First-principles data

monoclinic hafnium oxide (space group #14), Tc on the Hf site, charge -1, spin 1, about C1 symmetry, nucleus: Hf with 7 O at 2.04 to 2.24 Å, 3.15 Å from the atom with the most spin / PBEsol on HSE06 geometries (remark: hardly checked against measurements for such a metal; the isotropic part lacks core polarization) / isotropic ¹⁷⁷Hf hyperfine coupling a 13.0 MHz / axial ¹⁷⁷Hf hyperfine coupling b (A∥ = a + 2b) -0.32 MHz